Computed values

Formula & Symmetry & Case & Theory & Result \\
\hline
BaMg₆Zn₄ & P6̄m2 & Mgᵢ⁰ center, periodic cell with 33 atoms & DFT-r2SCAN & largest displacement of a host atom 2.284 Å \\
Pb₅Se₄Te & Immm & - & DFT-PBEsol & average volume per atom 29.3 Å³ per atom \\